Simulation summary

formula	theory	remark	energy change of the surface reaction, each species adsorbed on its own [eV]
elementary step RuH2(PF3)3* + * → RuH(PF3)3* + H* on Ru(0001)	rev-vdW-DF2	this method puts whole depositions too far uphill	-0.18
elementary step SiH2OH* + * → SiHOH* + H* on Mo(321)	r2SCAN+rVV10//rev-vdW-DF2	not checked against measurements	-0.44